DFT results

When a LaPd2Sb2(100) slab [P4/nmm, No. 129] (9.3 Å film) is calculated with r2SCAN+rVV10, the electronic density of states near the Fermi level (within about 0.2 eV) is 0.516 states/eV per atom.

As measured, Sn (β, tetragonal, I41/amd) has a work function of 4.38 eV (photoelectric). We ran GGA-PBEsol on a beta-tin(110) slab (10.3 Å film) and found that its workfunction is 4.27 eV.

When a (101) slab of thallium monoselenide (TlSe) [I4/mcm, No. 140] (10.3 Å film) is calculated with GGA-PBE (remark: doubtful: it includes the strain energy of another functional's geometry), the E_surf is 0.25 J/m^2.

We ran PBE+D2 on Al_Si (next to 4 Ge) in CGe2Si3 [I-4m2, No. 119] (16.7% Al) (remark: doubtful) and found that its electronic density of states near the Fermi level (within about 0.4 eV) is 0.210 states/eV per atom.

When a 2D form of bismuth(III) sulfide (Bi2S3) is calculated with HSE, the calculated largest spacing between adjacent energy levels near the Fermi level is 1.733 eV and the calculated E_gap (HOMO-LUMO) is 1.733 eV.

We ran revPBE on La2Pd4CdPb [P-3m1] and found that its calculated E_gap is 0.00 eV.

We ran r²SCAN on AlBNSb [R3m, No. 160] and found that its a is 3.411 Å and its c lattice constant is 17.32 Å.

When a (111)-oriented slab of gold (Au) (about 9 Å thick, with Mo for the outermost Au) is calculated with GGA-PBEsol, the total magnetic moment per atom is 0.00 μ_B/atom.